Crystal & Symmetry & Case & Functional & Remark & Elastic constant C$_{44}$ [GPa] & Poisson's ratio from the Hill-averaged bulk and shear moduli & Polycrystalline P-wave velocity [km/s] & v$_t$ (polycrystal) [km/s] & Debye temperature Θ$_D$ from the average sound velocity [K] \\
\hline
tetragonal Co$_4$Cu$_3$ & I4/mmm & on the lattice of Co4Pt3 & MACE-MPA-0 (machine-learned potential) & - & 66.72 & 0.250 & 4.188 & 2.419 & 338.2 \\
tetragonal Li$_2$AlBSe$_4$ & I-4 & - & PET-OMAD-S+D3(BJ) (machine-learned potential) & - & 30.83 & 0.344 & 4.333 & 2.114 & 263.0 \\
hexagonal CePdSi & P6$_3$/mmc & - & GGA-PBEsol & - & 40.43 & 0.338 & 4.614 & 2.280 & 281.5 \\
FeMn4Ni4 & I4/mmm & - & PET-OMat-S (machine-learned potential) & not the ground state & 151.5 & 0.152 & 5.300 & 3.396 & 504.2 \\
trigonal CoPd$_3$Sn$_4$ & P-3m1 & - & MACE-MPA-0 (machine-learned potential) & - & 56.80 & 0.353 & 3.945 & 1.878 & 232.3 \\
tetragonal Ta$_4$AlW$_5$ & P4/mmm & - & PET-OMat-S (machine-learned potential) & - & 63.88 & 0.358 & 4.417 & 2.076 & 271.6 \\
tetragonal Ba$_2$Pt$_2$Pd$_2$As$_3$ & I-4m2 & on the lattice of Ba2Pt2Pd2P3 & PET-MAD-S 1.6 (machine-learned potential) & - & 39.28 & 0.360 & 4.377 & 2.049 & 251.6 \\
hexagonal KBaMo$_6$S$_6$ & P-6 & - & PET-OMAD-S (machine-learned potential) & - & 16.95 & 0.278 & 3.780 & 2.097 & 255.0 \\
hexagonal CaRh$_3$Ge$_2$ & P6/mmm & - & PET-MAD-S 1.6 (machine-learned potential) & - & 83.11 & 0.258 & 5.649 & 3.225 & 413.9 \\
tetragonal CoPt & P4/nmm & - & EAM (force field) & - & 99.67 & 0.362 & 4.331 & 2.013 & 287.6 \\
tetragonal MgZn$_4$S$_3$Se$_2$ & I-4m2 & - & PET-MAD-S 1.6 (machine-learned potential) & - & 36.57 & 0.312 & 4.968 & 2.597 & 311.5 \\
tetragonal CsKNa$_2$Mg$_4$P$_4$ & I4mm & - & PET-OMAD-S (machine-learned potential) & - & 8.67 & 0.254 & 4.255 & 2.443 & 277.2 \\